crystal; case; theory; remark; frequency of the soft mode polarized along a [cm-1]; frequency of the soft mode polarized along b [cm-1]; frequency of the c-polarised soft phonon [cm-1]; fraction of the a-axis ionic permittivity due to the soft mode; fraction of the b-axis ionic permittivity due to the soft mode; relative weight of the soft mode in the phonon part of the permittivity (E ∥ c)
anatase TiO2 with 3 Ti replaced by B plus 1 B interstitial per 16 f.u.; energetically preferred among sampled configurations, mechanically free, P1 structure, axes a ≤ b of the anatase parent cell; DFT-PBEsol; the same calculation in r2SCAN+rVV10 missed its lab check; 269; 277; 347; 0.08; 0.07; 0.16
NaTaO3 with the perovskite structure; (110) film, -2% biaxial epitaxial strain, Pnma, apc ≤ bpc; r2SCAN+rVV10; "this method missed its lab check; its force constants are noisier than usual; r2SCAN+rVV10 missed a lab check of how strain shifts anatase's soft mode; the soft mode is very sensitive to the pseudopotentials"; 99; 99; 157; 0.57; 0.57; 0.37
Sr5Ti4O13 member of the Ruddlesden-Popper homologous series; (001) film clamped to the lattice of LaNiO3, space group Ccce, the ideal Ruddlesden-Popper cell's axes a ≤ b; DFT-PBEsol; "the same calculation in r2SCAN+rVV10 missed its lab check; r2SCAN+rVV10 missed a lab check of how strain shifts anatase's soft mode"; 131; 131; 97; 0.24; 0.24; 0.18
perovskite cell of 8 SrZrO3 units with 1 of its zirconium atoms replaced by silicon; SG R-3, σij = 0, pseudocubic a ≤ b ≤ c; DFT (LDA); the same calculation in r2SCAN+rVV10 missed its lab check; 58; 58; 58; 0.17; 0.17; 0.17
rutile TiO2 with 2 Y for Ti and 1 Mo for Ti in 16 formula units; lowest arrangement found, stress-free, space group P1, the ideal rutile cell's axes a ≤ b; DFT-PBEsol; "the same calculation in r2SCAN+rVV10 missed its lab check; the rutile cell is partly reconstructed; the rutile cell can't hold a distortion that may lower it; the cell is polar, so this may be a frozen ferroelectric's response; undoped rutile TiO2 comes out much too soft"; 71; 79; 58; 0.14; 0.12; 0.22
Bi/K co-doped perovskite BaZrO3 (1 Bi_Ba + 1 K_Ba per 8 f.u.); unstressed, most stable arrangement identified, Pm space group, pseudo-cubic notation with a ≤ b ≤ c; DFT-PBEsol; "the same calculation in r2SCAN+rVV10 missed its lab check; the cell is polar, so this may be a frozen ferroelectric's response"; 127; 128; 198; 0.10; 0.11; 0.11
perovskite cell of 8 SrHfO3 units with 1 of its strontium atoms replaced by zinc; zero stress, Pm, pseudocubic a ≤ b ≤ c; DFT (LDA); the same calculation in r2SCAN+rVV10 missed its lab check; 94; 186; 189; 0.09; 0.29; 0.18
rock-salt CaO with 4 Ba for Ca in 16 formula units; one quasi-random cell, stress-free, space group P1, pseudocubic axes a ≤ b ≤ c; r2SCAN+rVV10; this method missed its lab check; 139; 107; 146; 0.14; 0.11; 0.21
periodic (111) heterostructure of alternating CaTiO3 and CaHfO3 perovskite layers; stress-free P21/c phase, 3/1 cation-plane repeat, referred to the pseudocubic cell with a ≤ b ≤ c; DFT-PBEsol; the same calculation in r2SCAN+rVV10 missed its lab check; 85; 99; 99; 0.10; 0.37; 0.37
perovskite BaTiO3 with 2 Sr for Ba and 2 Hf for Ti in 8 formula units; one quasi-random cell, stress-free, space group Cm, pseudocubic axes a ≤ b ≤ c; r2SCAN+rVV10; "this method missed its lab check; the cell is polar, so this may be a frozen ferroelectric's response"; 193; 193; 160; 0.13; 0.13; 0.32
perovskite BaZrO3 with 1 Y for Zr and 1 F for O in 8 formula units; lowest arrangement found, stress-free, space group Cm, pseudocubic axes a ≤ b ≤ c; DFT (LDA); "the same calculation in r2SCAN+rVV10 missed its lab check; the cell is polar, so this may be a frozen ferroelectric's response"; 110; 104; 104; 0.38; 0.11; 0.11
anatase TiO2 co-doped with 1 Lu and 1 Ta on Ti sites per 16 formula units; lowest-energy config. found, stress = 0, SG Pm, ideal anatase axes a ≤ b; r2SCAN+rVV10; "this method missed its lab check; the cell is polar, so this may be a frozen ferroelectric's response"; 237; 79; 310; 0.47; 0.20; 0.13
rock-salt BaO with 1 Ca for Ba in 16 formula units; stress-free, space group R3m, pseudocubic axes a ≤ b ≤ c; DFT-PBEsol; "the same calculation in r2SCAN+rVV10 missed its lab check; the cell is polar, so this may be a frozen ferroelectric's response"; 96; 96; 96; 0.49; 0.49; 0.49
Ruddlesden-Popper Sr5Ti4O13 with 4 Pb for Sr in 2 formula units; lowest arrangement found, stress-free, space group P-1, the ideal Ruddlesden-Popper cell's axes a ≤ b; DFT-PBEsol; the same calculation in r2SCAN+rVV10 missed its lab check; 47; 141; 39; 0.28; 0.22; 0.61
perovskite SrTiO3 with 4 Nd for Sr and 4 Al for Ti in 8 formula units; one quasi-random cell, stress-free, space group Cc, pseudocubic axes a ≤ b ≤ c; DFT (LDA); "the same calculation in r2SCAN+rVV10 missed its lab check; omits the quantum motion that keeps real SrTiO3 non-polar"; 182; 151; 151; 0.47; 0.17; 0.17
BaZrO3 perovskite with 2 La on Ba sites and 1 barium vacancy per 8 f.u.; unstressed, most stable arrangement identified, Pm space group, pseudo-cubic notation with a ≤ b ≤ c; DFT-PBEsol; "the same calculation in r2SCAN+rVV10 missed its lab check; the cell is polar, so this may be a frozen ferroelectric's response"; 48; 121; 218; 0.32; 0.13; 0.19
perovskite cell of 8 SrHfO3 units with 1 of its hafnium atoms replaced by carbon; σ = 0, P1, pseudocubic axes sorted a ≤ b ≤ c; r2SCAN+rVV10; this method missed its lab check; 249; 231; 202; 0.17; 0.14; 0.08
perovskite SrTiO3 with 1 Sr replaced by Ca and 1 Ti by Hf in a supercell of 8 formula units; one quasirandom arrangement, vanishing stress tensor, sp. gr. P1, pseudocubic directions labeled so that a ≤ b ≤ c; r2SCAN+rVV10; "this method missed its lab check; the perovskite cell's tilts and polarity may come from its cation order; the cell is polar, so this may be a frozen ferroelectric's response; omits the quantum motion that keeps real SrTiO3 non-polar"; 100; 83; 69; 0.08; 0.26; 0.12
periodic (111) heterostructure of alternating BaTiO3 and BaZrO3 perovskite layers; repeat unit of 3 then 1 cation planes, zero applied stress, P1 symmetry, axes a ≤ b ≤ c of the pseudocubic cell; DFT-PBEsol; "the same calculation in r2SCAN+rVV10 missed its lab check; functionals give different space groups; the cell is polar, so this may be a frozen ferroelectric's response"; 90; 90; 145; 0.31; 0.13; 0.18
perovskite cell of 8 SrZrO3 units with 1 of its strontium atoms replaced by cadmium; zero stress, Pm, pseudocubic a ≤ b ≤ c; DFT-PBEsol; "the same calculation in r2SCAN+rVV10 missed its lab check; the cell is polar, so this may be a frozen ferroelectric's response"; 143; 210; 203; 0.10; 0.28; 0.11
Ba-doped Sr4Ti3O10 (Ruddlesden-Popper phase, 2 Sr replaced per 2 formula units); lowest arrangement found, stress-free, space group Cm, the ideal Ruddlesden-Popper cell's axes a ≤ b; r2SCAN+rVV10; "this method missed its lab check; functionals disagree on whether it's polar; the cell is polar, so this may be a frozen ferroelectric's response"; 42; 42; 244; 0.49; 0.49; 0.48